Computed values

AgPdIrO4 [Imma] by DFT-r2SCAN → average Bader charge of Ag 0.76 e, average Bader charge of Pd 0.93 e, average Bader charge of Ir 1.96 e, average Bader charge of O -0.91 e
tetragonal Cu3GeS4 [I-42m] by DFT-r2SCAN → calculated VBM–CBM gap 0.0 eV
rhombohedral ZnB9N [R-3m] by r²SCAN shifted to the HSE06 gap → n(0) 2.82, high-frequency dielectric constant 7.97, refractive index at 589 nm 3.10, static electronic birefringence 0.077, birefringence (λ = 589 nm) 0.266, direct optical absorption onset E_onset at 1 μm⁻¹ 2.13 eV
triclinic C12H11Br2NO4 [P-1] by r²SCAN+rVV10 shifted to the HSE06 gap → n(0) 1.74, high-frequency dielectric constant 3.03, refractive index at 589 nm 1.78, static electronic birefringence 0.279, birefringence (λ = 589 nm) 0.312, Abbe number (ν_d) 26
orthorhombic Sr3Au11 [Immm] by DFT-r2SCAN → D(E_F) with spin-orbit interaction 0.25 per eV per atom
C10H8CdClN3S [P-1] by r²SCAN+rVV10 → single-crystal elastic constant C11 23.2 GPa, single-crystal elastic constant C12 12.9 GPa, single-crystal elastic constant C13 11.6 GPa, single-crystal elastic constant C22 21.8 GPa, single-crystal elastic constant C23 16.5 GPa, single-crystal elastic constant C33 39.3 GPa
BaCoAl4Si2 [P4/mmm] by DFT-r2SCAN → mean atomic volume 18 Å^3/atom
CsAlH5As3O12 [Cc] by DFT-r2SCAN → single-crystal elastic constant C44 16.5 GPa, single-crystal elastic constant C55 30.3 GPa, single-crystal elastic constant C66 28.7 GPa, single-crystal elastic constant C15 -2.1 GPa, single-crystal elastic constant C25 -0.3 GPa, single-crystal elastic constant C35 1.4 GPa